DFT results

With PBEsol, we obtain for polar orthorhombic (Pca21) Hf0.5Zr0.5O2 with Gd on 6.25% of the cation sites, Sc on 6.25% of the cation sites and compensating vacancies on 3.12% of the O sites (stress-free, one quasi-random Hf14Zr14Gd2Sc2O62 cell, single domain, axis 1 the long one and 3 along the polarization as counted from fluorite) (remark: not checked against measurements; the polar phase is strongly distorted; functionals disagree widely) a piezoelectric tensor component e<sub>33</sub> of 0.05 C/m².
With r2SCAN on HSE06 geometries, we obtain for a defect pair of interstitial O and interstitial O (O<sub>i</sub>–O<sub>i</sub>) in 4H-SiC (4H polytype, charge -1, spin 1/2, about C1 symmetry, nucleus: C with 4 Si at 1.84 to 2.00 Å and 1 O at 2.10 Å, with the most spin) (remark: this charge is never the stable one; in a test radical the isotropic part was over 25% off the all-electron value) a ¹³C Fermi contact term a of 103 MHz and an axial component b of the carbon-13 hyperfine tensor (A∥ = a + 2b) of 37.8 MHz.
Calculations on gaseous Mg(allyl)2 (name: bis(allyl)magnesium) with r2SCAN-D4//ωB97X-D3(BJ) (remark: not checked against measurements) yield an ionization energy without geometry relaxation of 7.27 eV, an adiabatic IP of 7.08 eV, an AEA with rearrangement upon electron attachment of 0.31 eV and a VDE of the anion after isomerisation of 1.23 eV.
Calculations on a regular O atom (as a self-trapping site) near the interface of amorphous HfO2 on amorphous In3GaZn2O8 (site in the amorphous HfO<sub>2</sub> film, 6.2 Å off interface 2, CN = 2 (Hf)) with HISS (remark: one site in one model; shallow levels aren't counted) yield a q(E<sub>F</sub> = E<sub>VBM</sub>), a-In<sub>3</sub>GaZn<sub>2</sub>O<sub>8</sub> of 2 e and a q at E<sub>F</sub> = E<sub>CBM</sub> of amorphous In<sub>3</sub>GaZn<sub>2</sub>O<sub>8</sub> of 0.00 e.